crystal  space group  method  result
Nb8V2W  C2/m, monoclinic  DFT (r2SCAN)  Fermi-level DOS including spin-orbit effects 1.06 per eV per atom; cohesive energy per atom with spin-orbit coupling (SOC) 6.13 eV per atom
Y2FeIn3  P6_3/mmc, hexagonal  DFT (r2SCAN)  yttrium 4d occupation number per atom 2.1; mean energy of the filled yttrium 4d states measured from the Fermi level -1.78 eV; iron 3d occupation number per atom 6.6; mean energy of the filled iron 3d states measured from the Fermi level -2.79 eV; indium 5s occupation number per atom 1.1; mean energy of the filled indium 5s states measured from the Fermi level -6.09 eV
CaY4Rh5  P4/mmm, tetragonal  DFT (r2SCAN)  resistivity–mean free path product along the worst axis 17.8 ×10⁻¹⁶ Ω m²
YRh2Ga5  Immm, orthorhombic  DFT (r2SCAN)  plasma frequency ωp 4.67 eV; rms Fermi velocity ⟨v_F²⟩^(1/2) 6.13 ×10⁵ m/s; ρ0λ product 14.8 ×10⁻¹⁶ Ω m²; smallest intraband plasma frequency 4.00 eV; largest intraband plasma frequency 5.10 eV; ρλ along the most favorable axis 12.6 ×10⁻¹⁶ Ω m²
CaGa2Al  Pnma, orthorhombic  DFT (r2SCAN)  rigidity modulus 41.2 GPa; Young's modulus E 100 GPa; lateral contraction ratio ν 0.22; D_calc 4.07 g/cc; bulk modulus 59.4 GPa; universal elastic anisotropy index 0.27
Co4NiRh  P-1  DFT (r2SCAN)  shortest Co–Co distance 2.43 angstrom; distance between the nearest cobalt and nickel atoms 2.50 angstrom; distance between the nearest cobalt and rhodium atoms 2.51 angstrom
Ti3O5F  P-1, triclinic  r2SCAN+U  C11 292 GPa; C12 163 GPa; C13 112 GPa; C22 327 GPa; C23 109 GPa; C33 307 GPa
Rb2MnI4  P2_1/m, monoclinic  r2SCAN+U+rVV10  distance between the nearest manganese and iodine atoms 2.69 angstrom; distance between the nearest rubidium and iodine atoms 3.63 angstrom
BaTa2O3(PO4)2  R-3m, rhombohedral  r2SCAN shifted to the HSE06 gap  long-wavelength refractive index 1.81; electronic contribution to the dielectric constant 3.27; index of refraction at 589 nm 1.84; long-wavelength birefringence 0.010; Δn at 589 nm 0.019; Abbe number (νd) 31
LaCeO2I2  P4mm, tetragonal  r2SCAN+rVV10  effective mass of electrons in the (001) plane 1.9 m0
ordered TiGe1.5Si0.5  Pmma, orthorhombic  DFT (r2SCAN)  titanium 3d occupation number per atom 3.1; mean energy of the filled titanium 3d states measured from the Fermi level -2.35 eV; germanium 4s occupation number per atom 1.4; mean energy of the filled germanium 4s states measured from the Fermi level -9.33 eV; germanium 4p occupation number per atom 2.8; mean energy of the filled germanium 4p states measured from the Fermi level -4.27 eV
BaCuInSn2  Imm2, orthorhombic  DFT (r2SCAN)  barium 5p occupation number per atom 6.0; mean energy of the filled barium 5p states measured from the Fermi level -13.96 eV; copper 3d occupation number per atom 9.8; mean energy of the filled copper 3d states measured from the Fermi level -3.23 eV; indium 5s occupation number per atom 1.4; mean energy of the filled indium 5s states measured from the Fermi level -5.15 eV
C18H32Cl2N12O4Zn  P-1  r2SCAN + SOC  hole-band spin splitting 0.00 meV; k-linear spin-splitting coefficient of the valence band 0.00 eV Å; spin-splitting energy ΔE (CB) 0.00 meV; spin-splitting coefficient αCB 0.00 eV Å
Na4PtIn3O8  C2/m  DFT (r2SCAN)  absolute local spin moment on Pt including SOC 0.46 Bohr magnetons
Ba3Sc4O9  R-3, rhombohedral  GW (G0W0@r2SCAN)  computed minimum vertical gap between the valence and conduction bands 5.88 eV; renormalisation factor Z at the valence-band maximum 0.76; quasiparticle residue at the bottom of the conduction band 0.82; computed E_gap with SO coupling 5.63 eV; computed smallest direct gap including spin–orbit coupling (SOC) 5.88 eV
Pd7AgGe2  I4/mmm  DFT (r2SCAN)  average QTAIM atomic volume of Pd 17.1 Å^3; average QTAIM atomic volume of Ag 15.6 Å^3; average QTAIM atomic volume of Ge 12.5 Å^3
Na3LaNd2S6  C2/m, monoclinic  r2SCAN+rVV10  average QTAIM atomic volume of Na 9.5 Å^3; average QTAIM atomic volume of La 20.9 Å^3; average QTAIM atomic volume of Nd 19.0 Å^3; average QTAIM atomic volume of S 34.3 Å^3
CoRu2B2  P4/mbm  DFT (r2SCAN)  shortest B–B distance 1.85 angstrom; distance between the nearest cobalt and boron atoms 2.11 angstrom; distance between the nearest ruthenium and boron atoms 2.26 angstrom
K2WCl6  C2/m, monoclinic  r2SCAN+U+rVV10  absolute local spin moment on W including SOC 1.21 Bohr magnetons
BaPd2As2  P21/m  DFT (r2SCAN)  reflection dip wavelength λ_dip 450 nm; reflectivity at the bottom of the spectral dip 23 %
K2NHS2O6  C2/c  DFT (r2SCAN)  pressure derivative of the band gap 139 meV/GPa; computed V(dE_g/dV) -3.86 eV; computed dE_g^dir/d ln V -4.21 eV; bulk modulus 27.7 GPa
MnZn2  I4/mmm  DFT (r2SCAN)  magnetization M 1.26 μB per atom
Pd2CuIn  I4/mmm, tetragonal  DFT (r2SCAN)  average volume per atom 15.2 Å3/atom
CaAuZn3  I4mm, tetragonal  DFT (r2SCAN)  bulk modulus K 70 GPa